Cd2SnSiP4 (space group I-4, no. 82), at 300 kelvin
functional: r²SCAN
grain-interior phonon thermal conductivity parallel to a at 100 nm grain size: 3.7 W/(m K)
intragranular κ_lat along the b axis (grain size 100 nm): 3.7 W/(m K)
κ_L along c in a single 100 nm grain: 3.1 W/(m K)